Nb4VN5 in I4/m by r²SCAN => N(E) within ~0.2 eV of EF 0.446 states/eV per atom, spin polarisation near the Fermi level 26.79 %, largest local spin magnetic moment μ_spin 1.745 Bohr magnetons
KEuHfMoO6 in F-43m by PBE+U (remark: doubtful) => N(E) within ~0.2 eV of EF 0.245 states/eV per atom, spin polarisation near the Fermi level 1.03 %
BaPbO2S in P4/mmm by revTPSS (remark: doubtful) => N(E) within ~0.2 eV of EF 0.256 states/eV per atom
ZrTi3Si4 in Pm by rSCAN => N(E) within ~0.2 eV of EF 0.276 states/eV per atom
Pd6GeSi2 in P-62m, +2% (0001) biaxial strain by r²SCAN => N(E) within ~0.2 eV of EF 0.199 states/eV per atom, average in-plane stress (tensile positive) 1.578 GPa
HfNbTi2Si4 in Pmmm, +2% biaxial strain in the (001) plane by r2SCAN+rVV10 => N(E) within ~0.2 eV of EF 0.533 states/eV per atom
TiBr3, sheet, -1.5% uniaxial strain along a shortest lattice vector by GGA-PBEsol => N(E) within ~0.2 eV of EF 0.478 states/eV per atom, spin polarisation near the Fermi level 99.53 %, largest local spin magnetic moment μ_spin 0.772 Bohr magnetons, strain energy Es 0.873 meV per atom, uniaxial stress (tension positive) -0.468 N/m
CoNiCuAl3 in Amm2, under +4.5% shear between [100] and [001] by GGA-PBEsol => N(E) within ~0.2 eV of EF 0.437 states/eV per atom, strain energy Es 9.287 meV per atom, shear stress σs 5.593 GPa
AgPbAs in P42/mmc, at p = 6 GPa by r2SCAN+SOC => N(E) within ~0.2 eV of EF 0.250 states/eV per atom
AsTe in Fm-3m, under uniaxial strain of +2.4% in the [111] direction, other dimensions fixed by WC (remark: doubtful) => N(E) within ~0.2 eV of EF 0.597 states/eV per atom, mean magnitude of the group velocity on the Fermi surface 14.05 10⁵ m/s
PtPd3Ge4 in Pm, -1% (001) biaxial strain by GGA-PBEsol => N(E) within ~0.2 eV of EF 0.302 states/eV per atom, strain energy Es 1.916 meV per atom, average in-plane stress (tensile positive) -1.854 GPa
TiMoS3Se in P3m1, on the lattice of WMoS3Se by PBE+D3(BJ) => N(E) within ~0.2 eV of EF 0.248 states/eV per atom